DFT results

As measured, ZrO2 (phase not stated) has a thermal conductivity of 0.0195 W/(cm K), or 1.95 W/(m K) (ceramic, 298 K).
Task: estimate the Slack's formula on r2SCAN's elastic constants result for monoclinic ZrO2 (No. 11).
Answer: lattice thermal conductivity at 300 K from the Slack model 2.1 W/m-K

Task: estimate the hybrid DFT (HSE06) result for HgSiS3 (Pnma).
Answer: calculated band gap 2.93 eV

Task: estimate the r2SCAN+rVV10 result for tetragonal ordered Sn0.1Ge0.9 (341) (No. 82).
Answer: surface energy γ 1.22 J m⁻²

Q: What does DFT (r2SCAN) give for the (0001) surface of V4Au2C3 (P-3m1)?
A: The surface energy γ is 0.93 J m⁻².